pair of neutral Re and Os atoms in vacuum, lowest-energy state found, zero impact parameter, as a function of c.m. collision energy by scalar-relativistic ωB97M-V (remark: not checked against measurements; lacks spin-orbit coupling, which matters here) => distance of closest approach at 1 eV 1.774 angstrom, distance of closest approach at 3 eV 1.706 angstrom, distance of closest approach at 10 eV 1.586 angstrom, distance of closest approach at 30 eV 1.422 angstrom, distance of closest approach at 100 eV 1.205 angstrom